First-principles data

the yttrium chromium oxide Y$_2$Cr$_2$O$_7$ (No. 88) was studied in r2SCAN+U, where its ρ$_{calc}$ equals 5.32 g/cm^3 and its decomposition energy (negative if stable) equals 38 meV/atom. Experimentally, SnHgCu2Te4 (I-42m) has a density of 6.7539 g/cm³ (tetragonal, calculated from lattice parameters, X-ray diffraction). Within r2SCAN+rVV10, SnHgCu2Te4 (#121) is found to have a ρ$_{calc}$ of 6.67 g/cm^3, a decomposition energy (negative if stable) of 2 meV/atom, a cohesive energy (E$_{coh}$) of 2.95 eV per atom and an electronic DOS g(E$_F$) of 0.03 per eV per atom. In the lab, Si3N4 (P63/m) shows a density of 3.1 g/cm³ (β, ceramic, hot-pressed). In the lab, Si3N4 (hexagonal) shows a cohesive energy of 5.93 eV per atom (atomization energy from thermochemical data at 298 K). Within r2SCAN+rVV10, β-Si3N4 (P63/m) is found to have a ρ$_{calc}$ of 3.21 g/cm^3, a decomposition energy (negative if stable) of -519 meV/atom and a cohesive energy (E$_{coh}$) of 6.15 eV per atom. the bismuth indium tantalum oxide Bi$_3$InTa$_4$O$_{16}$ (No. 1) was studied in DFT-r2SCAN, where its ρ$_{calc}$ equals 9.06 g/cm^3 and its cohesive energy (E$_{coh}$) equals 6.05 eV per atom.